DFT results

TiNi2Al3 [No. 164], (10-10) face, t_film = 9.7 Å / GGA-PBEsol (remark: doubtful: it includes the strain energy of another functional's geometry) / E_surf: 1.50 J/m²
L11 CoPt [R-3m], (11-20) surface, 9.3 Å film / GGA-PBEsol / E_surf: 2.37 J/m²
Zr [Fm-3m], (111) surface, 5.1 Å film / r²SCAN / E_surf: 1.59 J/m² [experiment: Zr (α (hcp), P63/mmc): mean surface energy 1.9 J/m²]
IrNiSi2 [No. 31], (100) face, t_film = 5.2 Å / GGA-PBE / E_surf: 1.91 J/m²
rutile stannic oxide, (100) face, t_film = 11.9 Å / revPBE (remark: doubtful: it includes the strain energy of another functional's geometry) / E_surf: 0.91 J/m²
PtPdGeSi [Pmc21], (010) surface, 12.2 Å film / GGA-PBEsol / E_surf: 1.75 J/m²
L11 CuNi, (11-20) face, t_film = 7.4 Å / GGA-PBE (remark: doubtful: it includes the strain energy of another functional's geometry) / E_surf: 1.99 J/m²
IrSbS [Pmn21], (100) surface, 7.7 Å film / GGA-PBE / E_surf: 1.31 J/m²